Simulation summary

Calculations on Al substituting for Si at the coincidence interface of tetragonal MoSi2(110) with β-Si3N4(0001) (one solute atom per 0.53 nm², matched at 3:1 surface cells, rotated by 29.9°, Si3N4 strained by 3.1% and 2.8%) with GGA-PBEsol (remark: not checked against measurements; an idealized interface, with no sites tried inside the Si3N4) yield a min E_seg vs. substitutional solute in bulk MoSi2 (E_seg < 0: segregation favored) of -0.07 eV. Calculations on substitutional S on Si sites at the MoSi2(110)/TaN(0001) interface (tetragonal MoSi2, N-terminated WC-type TaN) (one solute atom per 0.71 nm², matched at 4:9 surface cells, rotated by 0.1°, TaN strained by 2.8% and 2.5%) with r²SCAN (remark: not checked against measurements; an idealized interface, with no sites tried inside the TaN) yield a min E_seg vs. substitutional solute in bulk MoSi2 (E_seg < 0: segregation favored) of -1.37 eV. With r²SCAN, we obtain for boron on Si sites in the tetragonal MoSi2(110) / Ti-terminated TiN(111) coincidence interface (substituting on the most open Si site, one solute atom per 0.71 nm², matched at 4:9 surface cells, rotated by 0.1°, TiN strained by 0.9% and 0.6%) (remark: not checked against measurements; an idealized interface, with no sites tried inside the TiN) an impurity segregation energy with respect to a substitutional lattice site in bulk MoSi2 (negative if bound) of -0.21 eV. Calculations on P on the Si site at the coincidence interface between the (110) face of tetragonal MoSi2 and two graphene layers (substituting on the most compressed Si site, one solute atom per 0.71 nm², matched at 4:13 surface cells, rotated by 13.9°, graphene strained by 2.1% and 1.8%) with r2SCAN+rVV10 (remark: not checked against measurements; an idealized interface, with no sites tried inside the graphene) yield an impurity segregation energy with respect to a substitutional lattice site in bulk MoSi2 (negative if bound) of -0.20 eV. Calculations on tetragonal MoSi2(110) ∥ wurtzite AlN(000-1) (N-terminated) coincidence interface with Si on an Mo site (substituting on the most open Mo site, one antisite atom per 0.71 nm², matched at 4:9 surface cells, rotated by 0.1°, AlN strained by -2.8% and -3.1%) with r²SCAN (remark: not checked against measurements; an idealized interface, with no sites tried inside the AlN) yield an impurity segregation energy with respect to a substitutional lattice site in bulk MoSi2 (negative if bound) of -2.82 eV. Calculations on Al substituting for Si at the coincidence interface of tetragonal MoSi2(110) with Ti(0001) (substituting on the most open Si site, one solute atom per 0.71 nm², matched at 4:9 surface cells, rotated by 0.1°, Ti strained by 2.8% and 2.5%) with r²SCAN (remark: not checked against measurements; an idealized interface, with no sites tried inside the Ti; a lower structure may exist) yield an impurity segregation energy with respect to a substitutional lattice site in bulk MoSi2 (negative if bound) of 0.35 eV. Calculations on Al in place of Si at the CSL interface of tetragonal MoSi2(110) with body-centered cubic Ta(110) (substituting for Si 1.2 Å from the interface plane, one solute atom per 1.06 nm², matched at 3:7 surface cells, rotated by 24.7°, Ta strained by 1.4% and -3.1%) with r²SCAN (remark: not checked against measurements; an idealized interface, with no sites tried inside the Ta) yield an impurity segregation energy with respect to a substitutional lattice site in bulk MoSi2 (negative if bound) of 0.41 eV. Calculations on Cu on the Si site at the tetragonal MoSi2(110)/Si-terminated 3C-SiC(111) coincidence interface (substituting on the most open Si site, one solute atom per 0.71 nm², matched at 4:9 surface cells, rotated by 0.1°, SiC strained by -2% and -2.3%) with r²SCAN (remark: not checked against measurements; an idealized interface, with no sites tried inside the SiC) yield an impurity segregation energy with respect to a substitutional lattice site in bulk MoSi2 (negative if bound) of 0.20 eV.